Q: What does PET-OMat-S (machine-learned potential) give for NbW5Mo [Fmm2] (-2% (010) biaxial strain)?
A: The mean atomic volume is 16.0 A^3/atom.

Q: What does LDA give for NbMoIr6 [P-6m2] (+1.6% uniaxial strain along [1-100]) (remark: doubtful: the average over energy may be far from the value at the Fermi level itself, and can even change the other way)?
A: The mean density of states in a window of roughly ±0.2 eV centred on EF is 0.499 states/eV per atom.

Task: estimate the r2SCAN result for In5Sn2 [C2/m] (uniaxial strain ε = +0.5% along [100]).
Answer: mean atomic volume 26.8 A^3/atom

Task: estimate the PBEsol result for CaCu4In2Sn [R-3m].
Answer: mean density of states in a window of roughly ±0.2 eV centred on EF 0.395 states/eV per atom

Q: What does r2SCAN give for Nb3Ru5Ir4 [Pmmm]?
A: The mean density of states in a window of roughly ±0.4 eV centred on EF is 0.798 states/eV per atom, the G_VRH is 165.6 GPa, the VRH-averaged elastic modulus E is 421.9 GPa, the Hill-averaged Poisson ratio is 0.274, the longitudinal sound speed in the polycrystalline material is 6.017 km/s and the polycrystalline transverse sound velocity is 3.359 km/s.

Q: What does PET-OMat-S (machine-learned potential) give for MnHfSb2 [P-3m1]?
A: The second-order elastic constant C44 is 80.51 GPa, the Hill-averaged Poisson ratio is 0.280, the longitudinal sound speed in the polycrystalline material is 3.848 km/s, the polycrystalline transverse sound velocity is 2.128 km/s and the Debye temperature from elastic constants is 250.8 K.

Q: What does PET-OMat-S (machine-learned potential) give for V5P6 [Cmmm]?
A: The lowest q = 0 optical phonon frequency ν_opt (minus sign if imaginary) is -186.0 cm-1.

Q: What does PBEsol give for Sn3Ti3C4Ge2 [P3m1] (external pressure of 1 GPa)?
A: The mean atomic volume is 16.9 A^3/atom.

Task: estimate the r2SCAN result for VWB2 [Amm2].
Answer: mass density 10.99 g/cc, mean distance to the closest neighbouring atom 2.052 Å, unit-cell edge length a 3.029 Å, b-axis length 3.109 Å, unit-cell parameter c 8.230 Å and average distance from the W site to its 7 nearest neighbors 2.317 Å

Task: estimate the PBEsol result for KAlSnPbO6 [R3].
Answer: mean atomic volume 12.8 A^3/atom

Q: What does r2SCAN give for ordered ScAs0.125P0.375Sb0.5 [I4/mmm]?
A: The unit-cell edge length a is 7.973 Å, the unit-cell parameter c is 11.29 Å, the mass density is 4.695 g/cc and the mean distance to the closest neighbouring atom is 2.806 Å.

Q: What does PBEsol give for Pt3Si [Pm-3m]?
A: The formation energy per atom is -0.37 eV/atom.
In the lab, Pt3Si (phase not stated) shows a formation enthalpy of -211 kJ/mol (298 K).